Simulation summary

Q: What does r²SCAN ΔSCF on r²SCAN+rVV10 geometries give for a surface Ir atom (bonded to 9 Ir, and to O of the adsorbate; 1.2 Å below the adsorbate-free surface's top heavy atom) beside intact adsorbed iPrOH on Ir(111), with a quarter layer of O in fcc hollows (2×2) (coverage 0.98 per nm²)?
A: The core-level Ir 4f7/2 binding energy (from the Fermi level, calibrated to one measured line) is 60.49 eV, the core-level Ir 4f7/2 binding-energy shift (relative to the substrate's own line) is -0.32 eV, the initial-state part of the Ir 4f7/2 shift (relative to the substrate's own line) is -0.34 eV and the final-state (screening) part of the Ir 4f7/2 shift (relative to the substrate's own line) is 0.02 eV.